First-principles data

With DFT-r2SCAN, we obtain for GdCu4In [F-43m] a net magnetization of 0.00 μ_B/atom.
Calculations on Ti2NiPd [Pmm2] with DFT-r2SCAN yield a net magnetization of 0.00 μ_B/atom.
Calculations on Na2Li2CoTeO6 [C2] with r2SCAN+U yield a net magnetization of 0.00 μ_B/atom.
Calculations on triclinic Pu$_4$AgO$_{12}$ [P-1] with r2SCAN+U yield a net magnetization of 0.65 μ_B/atom.
Calculations on rhombohedral Ti$_4$MgS$_8$ [R-3m] with DFT-r2SCAN yield a net magnetization of 0.11 μ_B/atom.
Calculations on triclinic Pt$_3$Rh$_4$Fe$_2$ [P-1] with DFT-r2SCAN yield a net magnetization of 0.00 μ_B/atom.
With r2SCAN+rVV10, we obtain for rhombohedral NpY$_3$Li$_4$Te$_8$ [R-3m] a net magnetization of 0.25 μ_B/atom.
With DFT-r2SCAN, we obtain for orthorhombic HfEuS$_3$ [Pnma] a net magnetization of 0.00 μ_B/atom.